Relaxed structures from a DFT study of interstitial H near the interface of HfO2/SiO2 on Si(110)

They can include metastable forms and reference structures, such as a clean host or a free molecule. Learned potentials proposed many of the starting structures, and made any amorphous part.

A periodic cell (H5Hf34O130Si122, net moment 1 μB), relaxed in r2SCAN:
291
Lattice="10.8885 0 0 0 11.549 0 -0.6497 0.8591 35.8661" pbc="T T T"
Si 2.407 5.857 0.16
Si 6.716 7.981 0.246
Si 2.549 9.87 0.245
Si 6.764 3.966 0.328
Si 8.025 6.004 0.256
Si 1.187 7.914 0.31
Si 7.912 10.04 0.334
Si 6.505 0.379 0.518
Si 2.591 2.14 0.458
Si 8.107 2.055 0.505
Si 1.111 3.945 0.524
Si 1.236 0.233 0.553
Si 3.933 5.972 2.069
Si 5.311 7.918 2.17
Si 3.893 9.811 2.219
Si 5.362 4.078 2.257
Si 9.341 5.986 2.255
Si 10.731 7.921 2.276
Si 9.336 9.859 2.265
Si 5.189 0.214 2.397
Si 10.771 0.178 2.447
Si 9.44 2.106 2.407
Si 3.94 2.189 2.363
Si 10.7 4.062 2.433
Si 2.6 5.997 4.104
Si 6.623 7.903 4.148
Si 6.646 0.194 4.242
Si 7.991 2.127 4.249
Si 6.667 4.082 4.213
Si 8.015 6.006 4.194
Si 1.198 7.903 4.203
Si 2.576 9.806 4.197
Si 8.001 9.818 4.209
Si 1.255 0.198 4.303
Si 2.553 2.169 4.257
Si 1.215 4.099 4.293
Si 3.942 2.146 6.149
Si 5.295 4.074 6.125
Si 3.922 5.991 6.086
Si 9.372 6.004 6.122
Si 5.289 7.907 6.085
Si 10.752 7.91 6.146
Si 3.939 9.827 6.132
Si 9.372 9.828 6.142
Si 5.289 0.209 6.154
Si 10.732 0.209 6.165
Si 9.373 2.143 6.17
Si 10.73 4.08 6.207
Si 6.66 4.07 8.045
Si 8.003 6.005 8.025
Si 6.629 7.916 8.01
Si 1.223 0.207 8.052
Si 6.642 0.217 8.078
Si 2.581 2.141 8.068
Si 8.015 2.142 8.105
Si 1.213 4.058 8.13
Si 2.579 5.974 8.054
Si 1.234 7.918 8.066
Si 2.587 9.84 8.077
Si 7.998 9.832 8.07
Si 9.426 6.003 9.891
Si 5.242 7.907 9.91
Si -0.178 11.751 9.918
Si 9.403 2.136 10.031
Si 3.927 2.168 10
Si 5.326 4.058 9.98
Si 3.928 5.955 10.005
Si -0.134 7.929 9.978
Si 9.362 9.83 10.003
Si 5.282 11.769 10.002
Si -0.151 4.08 10.065
Si 3.909 9.848 10.051
Si 6.677 7.857 11.732
Si 2.421 2.232 11.824
Si 6.847 4.026 11.793
Si 8.08 5.997 11.764
Si 1.195 11.783 11.776
Si 1.251 7.873 11.885
Si 7.979 9.801 11.934
Si 6.663 11.79 11.903
Si 8.116 2.078 12.002
Si 2.568 5.957 11.953
Si 2.526 9.847 12.017
Si 1.044 4.107 12.114
Si 5.394 4.109 13.545
Si 3.844 2.368 13.614
Si 5.38 7.967 13.64
Si 5.129 0.441 13.652
Si 0.037 0.871 13.652
Si 4.061 5.999 13.79
Si 9.257 5.958 13.768
Si -0.054 7.677 13.794
Si 9.366 9.461 13.845
Si 4.127 9.897 13.773
H 10.123 10.821 13.896
Si 10.439 3.977 14.099
Si 9.046 2.025 14.22
O 1.232 0.884 14.801
H 5.81 0.731 14.915
H 8.277 6.173 14.872
O 6.375 8.239 14.919
O 3.307 2.821 15.142
O 5.656 3.989 15.22
O 0.819 7.637 15.224
O 3.52 5.505 15.304
O 8.719 9.254 15.337
O 3.928 9.59 15.397
O 8.115 1.408 15.457
O 0.296 4.261 15.578
O 0.669 10.147 15.839
Si 4.127 4.064 15.862
Si 7.212 9.149 15.945
O 6.761 10.702 16.105
Si 1.307 11.598 16.171
Si 0.938 8.671 16.454
Si 7.501 0.497 16.665
O 2.787 11.401 16.78
Si 3.458 9.925 16.887
Si -0.066 4.473 17.127
O 2.371 8.743 17.208
O 0.439 0.726 17.317
O 9.47 5.355 17.357
O 7.1 8.424 17.362
O 4.056 3.935 17.453
O 6.417 1.317 17.572
O -0.151 8.377 17.599
O 8.679 11.57 17.674
O 10.503 3.072 17.861
O 1.125 5.219 17.94
O 4.499 9.95 18.126
Si 0.456 1.848 18.455
O 7.083 5.858 18.632
Si 8.677 5.747 18.69
O 1.922 2.25 19.029
Si 6.462 1.763 19.137
O 9.014 7.334 19.106
Hf 6.849 7.905 19.209
Si 10.472 8.097 19.151
O 7.28 3.123 19.321
Hf 3.627 3.713 19.362
Si 1.272 5.598 19.535
Hf 9.087 11.155 19.538
O 4.77 7.908 19.669
Si 4.209 9.482 19.672
O -0.215 1.118 19.772
O 4.963 2.045 19.781
O 2.85 5.605 19.832
O 0.64 7.075 19.801
O 7.687 9.605 19.901
O 7.218 0.596 20.023
O 10.348 9.474 19.998
O 8.996 4.969 20.075
O 2.71 9.799 20.138
O 0.569 4.455 20.427
O 5.018 4.763 20.489
Hf 6.999 4.527 20.7
O 5.194 10.113 20.788
O 6.697 6.689 21.008
Hf 1.601 1.461 21.107
O 2.972 2.968 21.159
Hf 4.478 6.623 21.413
Hf 6.887 10.732 21.645
O 8.998 11.27 21.576
O 3.17 12.029 21.821
Hf 10.101 4.658 21.909
Hf 4.577 2.109 21.996
O 3.081 7.953 22.018
O 0.717 11.196 22.005
O 6.384 3.054 22.053
O 9.546 7.404 22.064
Hf 9.979 9.406 22.235
Hf 2.482 9.989 22.15
O 8.079 5.001 22.518
O 7.803 9.168 22.611
O 5.652 12.014 22.637
O 9.443 2.861 22.665
O 1.005 2.175 22.848
O 3.402 5.563 22.798
Hf 7.736 7.092 22.812
O 0.937 8.764 22.945
O 0.526 5.534 22.988
O 5.607 7.395 23.092
Hf 10.131 0.87 23.237
Hf 1.784 6.967 23.459
O 3.749 2.893 23.74
Hf 7.581 2.911 23.739
O 3.784 10.01 23.765
O 8.237 0.978 23.916
O 9.791 10.476 23.9
O 5.985 4.69 24.439
Hf 4.017 4.832 24.542
Hf 4.887 8.485 24.616
O 6.297 10.128 24.605
Hf 4.97 11.676 24.582
O 6.042 1.882 24.789
Hf 1.904 2.295 24.757
O 8.35 6.719 24.75
O 3.341 7.116 24.832
O 0.186 1.137 25.018
O 3.13 0.765 25.264
O 2.077 4.28 25.28
O 0.69 6.806 25.361
Hf 8.285 10.538 25.409
O 7.963 3.518 25.639
Hf 7.159 5.443 26.013
O 5.873 7.081 25.995
O 9.729 9.219 26.018
Hf 9.804 7.338 26.124
O 8.872 12.023 26.501
O 4.522 9.237 26.598
O 5.284 11.807 26.639
Hf 6.451 2.341 26.734
O 3.893 5.414 26.653
Hf 1.747 5.677 26.815
O 1.598 2.045 26.893
O 7.372 9.807 27.059
Hf -0.105 12.062 27.055
O 4.402 2.564 27.177
O 8.582 6.141 27.334
Hf 3.26 0.793 27.415
O 6.233 4.275 27.397
O 1.744 10.835 27.38
Hf 4.469 7.336 27.46
O 0.142 4.657 27.569
O 2.458 7.55 27.608
Hf 5.74 10.199 27.922
O -0.106 7.397 27.984
Hf 1.125 9.038 28.263
Hf 4.4 4.175 28.417
O -0.427 1.746 28.497
O 6.805 1.668 28.528
O 2.46 4.554 28.481
O -0.503 10.443 28.469
Hf 1.038 3.038 28.709
O 5.366 8.496 28.942
Hf 9.774 5.668 28.98
O 4.908 6.053 29.028
O 4.303 11.433 29.016
O 2.639 1.829 29.264
O 8.024 11.298 29.625
O 8.255 4.621 29.733
Si 9.484 10.625 29.814
Si 7.306 1.164 29.965
O 0.195 4.339 30.134
O 1.732 8.972 30.077
O 4.691 3.288 30.306
O 9.149 9.153 30.287
Hf 4.11 1.135 30.593
O 8.346 2.187 30.632
O 9.753 6.741 30.646
Hf 5.356 7.206 30.639
O 6.035 0.907 30.923
O -0.502 11.45 30.866
Si 8.173 3.738 31.076
O 7.222 7.498 31.067
Si 8.779 7.891 31.198
O 3.991 8.395 31.369
Si 2.396 8.477 31.487
O 0.422 2.294 31.613
Si 0.054 3.882 31.702
Si 5.19 4.036 31.709
O 4.816 5.581 31.71
O 6.788 3.896 31.885
O 1.803 7.019 31.879
Si -0.233 0.878 32.109
O 9.394 4.074 32.115
O 3.284 11.756 32.11
O 1.109 4.64 32.662
O 9.019 8.36 32.73
O 1.992 9.486 32.674
O 4.421 3.08 32.8
O 9.278 1.111 32.918
Si 2.272 11.01 33.129
O 0.848 11.763 33.093
Si 1.295 6.186 33.158
O -0.172 6.627 33.643
Si 9.594 7.692 34.063
Si 4.355 3.051 34.432
O 2.281 6.409 34.449
Si 8.969 1.16 34.495
O 2.749 10.947 34.69
O 8.143 2.499 34.905
O 2.811 3.066 34.91
O 5.119 4.405 34.926
O 8.426 6.9 34.854
H 5.162 8.82 34.922
O 8.197 11.335 34.899
O 5.037 1.686 34.995
O -0.62 8.841 34.984
O -0.498 1.279 35.218
H -0.487 4.628 35.253

A periodic cell (H5Hf34O130Si122, net moment 1 μB), relaxed in r2SCAN:
291
Lattice="10.8885 0 0 0 11.549 0 -0.6497 0.8591 35.8661" pbc="T T T"
Si 2.399 5.854 0.158
Si 6.706 7.973 0.243
Si 2.542 9.867 0.241
Si 6.755 3.961 0.327
Si 8.017 5.999 0.256
Si 1.179 7.911 0.309
Si 7.901 10.034 0.324
Si 1.226 0.229 0.545
Si 6.494 0.374 0.512
Si 8.097 2.049 0.501
Si 2.581 2.137 0.452
Si 1.102 3.942 0.52
Si 3.923 5.965 2.069
Si 5.302 7.91 2.169
Si 3.884 9.804 2.215
Si 5.353 4.071 2.257
Si 9.333 5.98 2.256
Si 10.722 7.916 2.273
Si 9.326 9.852 2.254
Si 5.179 0.209 2.392
Si 10.761 0.172 2.436
Si 9.431 2.1 2.403
Si 3.929 2.183 2.359
Si 10.691 4.056 2.43
Si 2.588 5.988 4.103
Si 6.615 7.895 4.147
Si 6.637 0.189 4.236
Si 7.984 2.122 4.248
Si 6.659 4.075 4.213
Si 8.007 5.999 4.196
Si 1.187 7.894 4.201
Si 2.565 9.798 4.191
Si 7.991 9.811 4.197
Si 1.244 0.19 4.29
Si 2.542 2.162 4.254
Si 1.203 4.091 4.293
Si 5.279 0.204 6.147
Si 3.935 2.143 6.145
Si 5.288 4.068 6.125
Si 3.911 5.981 6.085
Si 9.357 5.992 6.13
Si 5.276 7.893 6.082
Si 10.739 7.899 6.144
Si 3.933 9.818 6.121
Si 9.359 9.817 6.13
Si 10.723 0.2 6.15
Si 9.365 2.134 6.172
Si 10.722 4.073 6.211
Si 1.231 0.207 8.02
Si 7.99 5.989 8.038
Si 6.606 7.891 8.013
Si 7.966 9.809 8.044
Si 6.628 0.21 8.072
Si 2.576 2.144 8.064
Si 8.002 2.134 8.105
Si 1.207 4.058 8.136
Si 6.637 4.057 8.057
Si 2.579 5.974 8.063
Si 1.23 7.912 8.057
Si 2.585 9.832 8.063
Si 9.416 5.995 9.905
Si 5.261 7.903 9.947
Si 9.358 9.807 9.936
Si 10.707 11.723 9.86
Si 9.4 2.115 10.021
Si 3.888 2.152 10.019
Si 5.307 4.043 10.002
Si 3.92 5.949 10.03
Si -0.134 7.914 9.971
Si 3.91 9.834 10.033
Si 5.258 11.765 9.989
Si -0.165 4.068 10.069
Si 2.36 2.171 11.848
Si 6.85 4.062 11.806
Si 8.097 6.031 11.801
Si 6.738 7.926 11.757
Si 1.124 11.725 11.756
Si 1.246 7.879 11.885
Si 6.622 11.824 11.891
Si 8.091 2.091 11.989
Si 2.548 5.951 11.99
Si 2.535 9.849 11.984
Si 8.136 9.983 11.994
Si 1.028 4.077 12.127
H 9.244 11.204 12.116
Si 5.366 4.113 13.532
Si 3.805 2.372 13.611
Si 5.121 0.472 13.659
Si 5.42 8.035 13.654
Si -0.144 11.699 13.708
Si 4.083 6.036 13.795
Si 9.285 5.989 13.814
Si -0.047 7.752 13.814
Si 4.113 9.934 13.769
Si 9.52 9.662 13.952
Si 9.216 1.897 14.112
Si 10.448 3.984 14.156
O 1.235 11.898 14.671
H 5.839 0.754 14.905
H 8.293 6.212 14.904
O 6.411 8.328 14.931
O 3.251 2.838 15.13
O 5.622 3.968 15.205
O 0.88 7.763 15.21
O 3.521 5.529 15.299
O 8.245 1.489 15.413
O 8.809 9.27 15.395
O 3.888 9.666 15.395
O 0.263 4.232 15.661
Si 4.097 4.072 15.849
Si 7.286 9.21 15.954
O 6.873 10.78 16.077
Si 1.269 11.536 16.232
O 0.468 10.134 16.355
Si 7.619 0.578 16.625
Si 0.952 8.606 16.582
Si 3.462 9.911 16.914
O 2.72 11.355 16.911
O 0.5 1.119 17.032
Si -0.123 4.5 17.198
O 2.437 8.68 17.226
O 4.041 3.95 17.439
O 9.411 5.388 17.355
O 7.129 8.486 17.37
O 6.527 1.395 17.529
O 8.787 11.639 17.644
O -0.038 8.025 17.691
O 10.42 3.162 18.032
O 1.068 5.251 18.007
O 4.539 9.944 18.123
Si 0.476 1.922 18.407
O 7.053 5.881 18.646
Si 8.645 5.759 18.708
O 1.937 2.31 19.01
Si 6.511 1.795 19.11
O 8.983 7.336 19.159
Hf 6.846 7.933 19.206
Si 10.484 8.005 19.243
O 7.308 3.16 19.338
Hf 3.65 3.716 19.351
Hf 9.12 11.134 19.505
Si 1.252 5.543 19.614
O -0.114 1.018 19.655
O 5.001 2.055 19.748
O 4.766 7.905 19.672
Si 4.227 9.486 19.67
O 2.838 5.581 19.856
O 7.717 9.62 19.894
O 7.257 0.609 19.98
O 0.584 6.981 20.003
O 10.383 9.446 19.976
O 9.001 4.989 20.09
O 2.73 9.807 20.133
O 0.58 4.36 20.484
O 5.024 4.776 20.502
Hf 7 4.548 20.724
O 5.231 10.114 20.769
O 6.699 6.715 21.02
Hf 1.612 1.471 21.077
O 2.996 2.963 21.144
Hf 4.482 6.634 21.42
O 9.036 11.293 21.543
Hf 6.914 10.764 21.622
O 3.177 12.034 21.792
Hf 10.097 4.66 21.928
Hf 4.59 2.109 21.984
O 3.084 7.964 22.021
O 0.724 11.204 21.997
O 6.393 3.058 22.058
O 9.543 7.441 22.09
Hf 2.486 10 22.144
Hf 9.992 9.43 22.237
O 8.075 5.021 22.533
O 7.798 9.207 22.61
O 5.657 12.013 22.631
O 9.446 2.873 22.684
O 1.015 2.169 22.831
O 3.398 5.572 22.801
Hf 7.734 7.121 22.819
O 0.944 8.781 22.95
O 0.519 5.548 22.998
O 5.603 7.402 23.105
Hf 10.139 0.879 23.231
Hf 1.781 6.98 23.458
O 3.758 2.89 23.729
Hf 7.58 2.913 23.748
O 3.782 10.022 23.76
O 8.231 0.974 23.888
O 9.796 10.492 23.898
O 5.981 4.686 24.445
Hf 4.015 4.833 24.538
Hf 4.878 8.495 24.622
O 6.286 10.13 24.624
Hf 4.968 11.682 24.579
Hf 1.905 2.297 24.745
O 6.05 1.879 24.795
O 8.339 6.73 24.757
O 3.331 7.125 24.838
O 0.185 1.151 25.012
O 3.126 0.77 25.259
O 2.078 4.28 25.272
O 0.684 6.813 25.365
Hf 8.276 10.544 25.404
O 7.962 3.522 25.647
Hf 7.152 5.449 26.016
O 5.866 7.086 25.999
O 9.714 9.222 26.007
Hf 9.797 7.343 26.126
O 8.868 12.035 26.485
O 3.892 5.416 26.65
O 4.511 9.241 26.602
O 5.268 11.81 26.638
Hf 6.449 2.344 26.74
Hf 1.747 5.679 26.806
O 1.596 2.051 26.887
Hf -0.11 12.071 27.049
O 7.37 9.83 27.067
O 4.4 2.569 27.177
O 8.576 6.144 27.336
Hf 3.253 0.798 27.412
O 6.232 4.276 27.404
O 1.738 10.841 27.376
Hf 4.461 7.341 27.461
O 0.139 4.669 27.566
O 2.447 7.55 27.608
Hf 5.731 10.207 27.923
O -0.123 7.414 27.99
Hf 1.119 9.044 28.262
Hf 4.395 4.179 28.416
O 6.803 1.65 28.526
O -0.434 1.755 28.489
O 2.455 4.56 28.477
O -0.509 10.453 28.463
Hf 1.035 3.045 28.702
O 5.358 8.502 28.941
Hf 9.77 5.674 28.98
O 4.901 6.058 29.028
O 4.295 11.439 29.017
O 2.633 1.837 29.262
O 8.024 11.294 29.645
O 8.25 4.626 29.732
Si 9.489 10.63 29.816
Si 7.303 1.161 29.969
O 0.191 4.34 30.131
O 1.731 8.977 30.074
O 4.689 3.293 30.304
O 9.175 9.155 30.293
Hf 4.103 1.142 30.592
O 8.341 2.192 30.627
Hf 5.353 7.212 30.637
O 9.749 6.739 30.653
O 6.028 0.912 30.925
O -0.491 11.458 30.86
Si 8.169 3.742 31.074
O 7.221 7.514 31.052
Si 8.78 7.895 31.198
O 3.988 8.399 31.371
Si 2.393 8.481 31.485
O 0.421 2.299 31.617
Si 0.051 3.886 31.699
Si 5.188 4.04 31.708
O 4.817 5.587 31.71
O 6.785 3.897 31.886
O 1.799 7.024 31.878
Si -0.234 0.882 32.108
O 9.39 4.075 32.114
O 3.279 11.761 32.109
O 1.105 4.645 32.659
O 9.005 8.357 32.734
O 1.985 9.49 32.671
O 4.415 3.084 32.797
O 9.272 1.108 32.911
Si 2.268 11.013 33.128
O 0.844 11.767 33.096
Si 1.29 6.19 33.156
O -0.177 6.63 33.642
Si 9.586 7.69 34.065
Si 4.346 3.05 34.428
O 2.276 6.41 34.448
Si 8.958 1.155 34.487
O 2.747 10.944 34.689
O 8.133 2.494 34.901
O 2.802 3.064 34.905
O 5.109 4.403 34.926
O 8.422 6.893 34.858
H 5.15 8.807 34.921
O 8.182 11.331 34.887
O 5.027 1.684 34.989
O -0.63 8.84 34.986
O -0.51 1.271 35.212
H -0.497 4.627 35.251

A periodic cell (H5Hf34O130Si122, charge +1), relaxed in r2SCAN:
291
Lattice="10.8885 0 0 0 11.549 0 -0.6497 0.8591 35.8661" pbc="T T T"
Si 2.395 5.85 0.152
Si 8.014 5.996 0.246
Si 6.703 7.97 0.238
Si 2.54 9.864 0.236
Si 6.754 3.958 0.321
Si 1.178 7.909 0.305
Si 7.896 10.03 0.321
Si 2.577 2.133 0.445
Si 1.224 0.224 0.543
Si 6.491 0.371 0.509
Si 8.094 2.045 0.496
Si 1.098 3.939 0.513
Si 3.92 5.962 2.063
Si 9.329 5.978 2.248
Si 5.299 7.907 2.164
Si 3.881 9.8 2.211
Si 5.35 4.069 2.251
Si 10.718 7.913 2.269
Si 9.323 9.849 2.253
Si 5.174 0.205 2.388
Si 10.758 0.168 2.435
Si 9.43 2.096 2.398
Si 3.927 2.18 2.352
Si 10.687 4.054 2.423
Si 2.586 5.987 4.095
Si 6.611 7.893 4.142
Si 6.634 0.185 4.23
Si 7.978 2.119 4.24
Si 2.538 2.159 4.244
Si 6.655 4.072 4.206
Si 8.002 5.996 4.187
Si 1.185 7.892 4.195
Si 2.562 9.795 4.186
Si 7.987 9.807 4.196
Si 1.242 0.186 4.287
Si 1.201 4.089 4.284
Si 5.274 0.2 6.139
Si 10.716 0.195 6.144
Si 3.928 2.138 6.134
Si 5.28 4.065 6.115
Si 3.908 5.981 6.076
Si 9.357 5.993 6.116
Si 5.274 7.895 6.08
Si 10.738 7.897 6.137
Si 3.928 9.816 6.117
Si 9.355 9.812 6.13
Si 9.362 2.131 6.161
Si 10.716 4.069 6.197
Si 1.216 0.196 8.019
Si 6.641 4.061 8.038
Si 2.571 5.965 8.048
Si 7.988 5.993 8.021
Si 6.604 7.895 8.013
Si 6.627 0.206 8.061
Si 2.567 2.133 8.052
Si 7.994 2.134 8.091
Si 1.203 4.052 8.118
Si 1.223 7.907 8.053
Si 2.577 9.828 8.06
Si 7.972 9.814 8.056
Si 9.405 6.002 9.891
Si 5.229 7.886 9.928
Si 10.684 11.74 9.864
Si 9.396 2.135 10.005
Si 3.914 2.156 9.984
Si 5.319 4.044 9.982
Si 3.906 5.93 10.011
Si -0.143 7.92 9.965
Si 3.903 9.833 10.031
Si 9.348 9.816 9.977
Si 5.269 11.757 9.982
Si -0.169 4.08 10.051
Si 1.202 11.764 11.684
Si 2.413 2.219 11.813
Si 6.837 4.028 11.806
Si 8.075 5.998 11.78
Si 6.656 7.854 11.771
Si 1.249 7.874 11.867
Si 7.966 9.813 11.906
Si 6.645 11.789 11.886
Si 8.1 2.067 11.976
Si 2.547 5.943 11.976
Si 2.537 9.845 11.996
Si 1.018 4.081 12.105
Si 5.367 4.112 13.542
Si 5.14 0.457 13.647
Si 0.084 0.574 13.648
Si 3.827 2.361 13.605
Si 5.349 7.994 13.68
Si 4.044 6.005 13.806
Si 9.252 5.978 13.791
Si -0.018 7.675 13.798
Si 9.321 9.376 13.815
Si 4.104 9.934 13.782
H 10.196 10.725 13.944
Si 9.167 1.977 14.132
Si 10.45 4.017 14.155
O 1.342 0.584 14.699
H 5.843 0.752 14.899
H 8.288 6.219 14.901
O 6.323 8.289 14.967
O 3.271 2.805 15.125
O 5.624 3.969 15.21
O 0.85 7.704 15.213
O 3.489 5.487 15.299
O 8.711 9.205 15.306
O 8.259 1.435 15.404
O 3.863 9.705 15.404
O 0.27 4.253 15.643
Si 4.096 4.045 15.861
Si 7.212 9.183 15.969
O 0.547 10.157 16.085
O 6.852 10.763 16.065
Si 1.297 11.584 16.224
Si 0.934 8.644 16.527
Si 7.613 0.544 16.64
Si 3.447 9.924 16.934
O 2.718 11.378 16.942
O 0.446 1.051 17.082
Si -0.107 4.521 17.191
O 2.397 8.705 17.214
O 9.427 5.408 17.346
O 4.036 3.921 17.443
O 7.122 8.477 17.385
O 6.532 1.382 17.526
O -0.116 8.207 17.644
O 8.781 11.589 17.636
O 10.438 3.169 17.996
O 1.089 5.282 17.97
O 4.53 9.935 18.128
Si 0.461 1.922 18.427
O 7.063 5.89 18.634
Si 8.653 5.769 18.705
O 1.927 2.298 19.01
Si 6.504 1.793 19.114
O 8.998 7.345 19.151
Hf 6.847 7.927 19.239
Si 10.477 8.06 19.212
O 7.307 3.157 19.325
Hf 3.649 3.72 19.371
Hf 9.103 11.145 19.529
Si 1.272 5.591 19.58
O -0.15 1.049 19.68
O 4.996 2.055 19.744
O 4.771 7.907 19.679
Si 4.23 9.485 19.686
O 2.855 5.6 19.834
O 0.628 7.052 19.909
O 7.714 9.621 19.904
O 7.246 0.606 19.982
O 10.374 9.475 19.988
O 9.001 4.987 20.079
O 2.732 9.813 20.138
O 0.581 4.427 20.452
O 5.028 4.775 20.504
Hf 7.006 4.54 20.722
O 5.236 10.114 20.779
O 6.71 6.709 21.018
Hf 1.614 1.456 21.09
O 2.991 2.961 21.143
Hf 4.488 6.635 21.438
O 9.024 11.295 21.558
Hf 6.914 10.76 21.651
O 3.183 12.032 21.805
Hf 10.106 4.667 21.921
Hf 4.59 2.114 22.001
O 3.089 7.964 22.022
O 0.726 11.201 21.998
O 6.398 3.056 22.053
O 9.555 7.432 22.081
Hf 9.999 9.428 22.246
Hf 2.492 9.996 22.159
O 8.085 5.02 22.526
O 7.81 9.195 22.611
O 5.658 12.019 22.636
O 9.454 2.877 22.676
O 1.021 2.171 22.831
O 3.405 5.57 22.804
Hf 7.748 7.113 22.826
O 0.53 5.544 22.995
O 0.949 8.779 22.957
O 5.616 7.402 23.103
Hf 10.141 0.885 23.241
Hf 1.787 6.976 23.47
O 3.762 2.895 23.731
Hf 7.586 2.919 23.751
O 3.79 10.019 23.767
O 8.236 0.983 23.893
O 9.8 10.493 23.901
O 5.992 4.688 24.443
Hf 4.025 4.841 24.55
Hf 4.893 8.494 24.63
O 6.301 10.132 24.613
Hf 4.975 11.684 24.59
O 6.053 1.884 24.795
Hf 1.911 2.301 24.755
O 8.354 6.726 24.757
O 3.348 7.121 24.835
O 0.19 1.156 25.016
O 3.134 0.773 25.262
O 2.087 4.284 25.278
O 0.696 6.812 25.365
Hf 8.286 10.539 25.418
O 7.971 3.523 25.648
Hf 7.163 5.447 26.023
O 5.876 7.085 26
O 9.727 9.22 26.011
Hf 9.81 7.341 26.132
O 8.876 12.034 26.491
O 4.526 9.242 26.603
O 5.283 11.81 26.642
Hf 6.458 2.343 26.743
O 3.9 5.418 26.655
Hf 1.753 5.681 26.819
O 1.603 2.051 26.89
O 7.377 9.82 27.07
Hf -0.101 12.071 27.056
O 4.408 2.569 27.178
O 8.585 6.145 27.34
Hf 3.262 0.798 27.418
O 6.24 4.276 27.405
O 1.747 10.842 27.38
Hf 4.472 7.341 27.467
O 0.146 4.664 27.571
O 2.461 7.553 27.61
Hf 5.742 10.207 27.933
O -0.105 7.405 27.989
Hf 1.129 9.045 28.265
Hf 4.403 4.178 28.42
O 6.807 1.654 28.531
O -0.424 1.752 28.497
O 2.464 4.56 28.483
O -0.502 10.45 28.465
Hf 1.042 3.044 28.707
O 5.365 8.503 28.948
Hf 9.777 5.67 28.985
O 4.911 6.056 29.032
O 4.303 11.438 29.02
O 2.643 1.836 29.264
O 8.027 11.292 29.641
O 8.257 4.623 29.736
Si 9.492 10.626 29.815
Si 7.308 1.16 29.973
O 0.197 4.337 30.137
O 1.739 8.978 30.078
O 4.697 3.29 30.306
O 9.173 9.151 30.288
Hf 4.111 1.139 30.596
O 8.348 2.188 30.633
Hf 5.359 7.209 30.643
O 9.758 6.737 30.655
O 6.035 0.908 30.93
O -0.489 11.451 30.864
Si 8.175 3.739 31.079
O 7.226 7.506 31.059
Si 8.784 7.892 31.196
O 3.994 8.397 31.378
Si 2.399 8.48 31.488
O 0.426 2.293 31.623
Si 0.055 3.881 31.704
Si 5.194 4.038 31.708
O 4.82 5.583 31.715
O 6.79 3.894 31.891
O 1.803 7.022 31.879
Si -0.231 0.877 32.109
O 9.395 4.072 32.12
O 3.281 11.76 32.114
O 1.108 4.641 32.666
O 9.013 8.359 32.732
O 1.989 9.486 32.677
O 4.418 3.08 32.795
O 9.274 1.102 32.912
Si 2.27 11.011 33.128
O 0.844 11.763 33.104
Si 1.295 6.188 33.154
O -0.169 6.631 33.652
Si 9.588 7.689 34.061
Si 4.343 3.046 34.422
O 2.281 6.405 34.45
Si 8.955 1.15 34.484
O 2.749 10.942 34.692
O 8.128 2.489 34.898
O 2.798 3.059 34.903
O 5.102 4.399 34.928
O 8.422 6.891 34.853
H 5.14 8.806 34.921
O 8.18 11.326 34.89
O 5.022 1.68 34.992
O 10.251 8.839 34.992
O -0.519 1.27 35.221
H -0.507 4.622 35.249
